Computed values

With r2SCAN meta-GGA, we obtain for Lu2WO6 [P4_2/mnm, tetragonal] a crystal density of 8.98 g/cm^3, an E_compound − E_competing phases of 70 meV atom⁻¹ and an energy of cohesion of 6.95 eV per atom. With r2SCAN meta-GGA, we obtain for the (10-14) surface of CaCu4P2 [R-3m] a work function φ of 3.84 eV. Calculations on BaW2O6 [Cmcm] with r2SCAN meta-GGA yield a crystal density of 7.89 g/cm^3, an E_compound − E_competing phases of 42 meV atom⁻¹, an energy of cohesion of 6.47 eV per atom and an electronic density of states at the Fermi level N(E_F) of 0.28 per eV per atom. With linear response in r²SCAN, we obtain for CdSc8S4 [I4/m] a dimensionless e-ph coupling constant of 0.39. Calculations on Nb6Mo3Ru [P2_1/m, monoclinic] with r²SCAN+rVV10 yield a photon-energy span of the hyperbolic band of 0.00 eV, a CIELAB chroma of 2, a CIE 1976 lightness (L*) of 81.6, an a* of 1, a yellowness (b*) of 2 and a minimum principal-axis plasma energy ħω_p,min of 5.28 eV. Calculations on KNaLaTaO5 [P4/nmm] with r2SCAN meta-GGA yield a volume of 15.5 Å³/atom. Calculations on inverse trirutile Cr2WO6 [P4_2/mnm, tetragonal] (temperature: 300, grain: 50, mass of: W, mass: 52.0) with Boltzmann equation in r²SCAN+U, with W's mass set to 52 (remark: without scattering by spins) yield a Tr(κ_ph)/3 at room temperature from the phonon Boltzmann equation at the r2SCAN+U level, with one atomic species assigned a different mass of 35.42 W m⁻¹ K⁻¹, a phonon thermal conductivity κ_ph in the best heat-conducting direction at room temperature with the mass of one atomic species altered (Boltzmann transport, r2SCAN with a Hubbard U correction) of 39.28 W m⁻¹ K⁻¹, a κ_lat along the lowest-conductivity axis (T = 300 K, BTE, r²SCAN+U, mass of one atomic species changed) of 33.48 W m⁻¹ K⁻¹, a lattice thermal conductivity anisotropy ratio κ_max/κ_min at room temperature (BTE, r2SCAN+U, one element's mass changed) of 1.17, an average isotopically pure lattice thermal conductivity at room temperature (BTE, r2SCAN+U, atomic mass of one element modified) of 35.91 W m⁻¹ K⁻¹ and an a-axis lattice thermal conductivity at room temperature (BTE, r2SCAN+U, atomic mass of one element modified) of 33.48 W m⁻¹ K⁻¹. With r2SCAN meta-GGA, we obtain for NbV2B6 [P6/mmm, hexagonal] a ΔH_f of -0.76 eV per atom.